- substrate-free Hf0.5Zr0.5O2 film 6 cation layers thick, cut parallel to the (010) plane of the non-polar Pbcn crystal, 4.9 x 5.7 x 5.2 Å reference cell for hkl, interleaved Hf and Zr planes, top and bottom surfaces each with 1 H2O adsorbed per 26 Å² cell: one-shot HSE06 on r²SCAN+rVV10 orbitals and geometries (remark: not checked against measurements; it may have no barrier to the lower form; sensitive to the arrangement of H; only metastable; the k-mesh can miss a band edge) χ (from bulk CBM, face with higher E_vac) 1.88 eV, Eea relative to the bulk conduction-band edge (face with the lower vacuum energy) 1.35 eV
- c-elemental silicon, In_Si–Ni_i, charge +1, atom: Si with 1 Ni at 2.32 Å, 3 Si at 2.33 to 2.36 Å and 1 In at 2.73 Å, 2.3 Å from the defect: r²SCAN ΔSCF (remark: such values missed their lab check; one k-point can split like atoms by about 0.3 eV; the frozen core may make Si's shifts 10 to 20% too large; less sure, as charge may have moved towards the hole) Si 2p binding energy shift with respect to the pristine bulk 0.12 eV, final-state contribution to the Si 2p core-level shift relative to the perfect crystal -0.25 eV